Calculated properties

Crystal & System & Functional & Remark & Result \\
\hline
uncovered (111) face of CoSi2 with a terminal silicon–cobalt–silicon trilayer & C atom (bonded to 3 H and N; C-N 1.44 Å) of intact adsorbed Al(NMe2)3, coverage 0.91 per nm² & PBEsol ΔSCF on r²SCAN+rVV10 geometries & its lab check passed, but had no case like this; the hole is probably overscreened in this small cell & C 1s binding energy (referenced to the Fermi level, calibrated to one measured line) 285.16 eV \\
β-Si3N4(0001) termination carrying 6.0 NH2 + 6.0 NH per nm² & C atom (in a molecule with no bond to the surface; bonded to H, 2 C and Hf; one of 8 alike) of intact adsorbed Hf(MeCp)2Me(OMe), coverage 0.67 per nm² & PBEsol ΔSCF on r²SCAN+rVV10 geometries & its lab check passed, but had no case like this & BE(C 1s) relative to E_vac of the surface prior to adsorption (single-line experimental calibration) 288.89 eV \\
amorphous InGaZnO4 with a surface OH density of 6.9 nm⁻² & C atom (bonded to 3 H and C) of intact adsorbed Pt(MeCp)Me3, coverage 0.86 per nm² & PBEsol ΔSCF on r²SCAN+rVV10 geometries & its lab check passed, but had no case like this; one small patch, and a learned potential made the glass; the surface is metastable, as it has a lower form; partly dissociated, with a bond stretched by over 18%; a bond of the surface opens & BE(C 1s) relative to E_vac of the surface prior to adsorption (single-line experimental calibration) 289.64 eV \\
pristine surface of amorphous HfO2 & C atom (in C2H3O2; bonded to 2 O and C) of reacted acetic acid (split into C2H3O2 (on Hf) and H (on O)), coverage 0.84 per nm² & HSE06 ΔSCF on r²SCAN+rVV10 geometries & its lab check passed, but had no case like this; one small patch, and a learned potential made the glass; other products may be lower; less sure, as electrons probably drifted into a level that the hole pulls down & BE(C 1s) relative to E_vac of the surface prior to adsorption (single-line experimental calibration) 294.19 eV \\